DFT results

- a-Si3N4 with 4.3 NH2 sites and 4.3 NH sites per nm² of surface, N atom (bonded to 2 H and N; donating an H bond to N) of intact adsorbed N2H4, coverage 0.86 × 10¹⁴ cm⁻²: r2SCAN ΔSCF on r2SCAN+rVV10 geometries (remark: not checked against measurements; one small patch, and a learned potential made the glass; the surface is metastable, as it has a lower form) N 1s CLS vs. the N site with 2 H and one N as bonded neighbors in gas-phase N2H4 -1.48 eV, initial-state contribution to the N 1s core-level shift relative to N bonded to 2 H and N in gas-phase N2H4 0.26 eV, relaxation contribution to the N 1s chemical shift, referenced to nitrogen bonded to 2 H and one N in the free N2H4 molecule -1.74 eV
- dehydrated a-SiO2 (strained, exposed Si sites, 1.4 free OH nm⁻²), N atom (bonded to 2 C and Si, and to Si of the surface) of intact adsorbed SiMe3(NEt2), coverage 0.69 × 10¹⁴ cm⁻²: r2SCAN ΔSCF on r2SCAN+rVV10 geometries (remark: not checked against measurements; one small patch, and a learned potential made the glass; the surface is metastable, as it has a lower form) core-level N 1s binding-energy shift (relative to N bonded to 2 C and Si in gaseous SiMe3(NEt2)) 2.45 eV, initial-state part of the N 1s shift (relative to N bonded to 2 C and Si in gaseous SiMe3(NEt2)) 3.54 eV, final-state (screening) part of the N 1s shift (relative to N bonded to 2 C and Si in gaseous SiMe3(NEt2)) -1.09 eV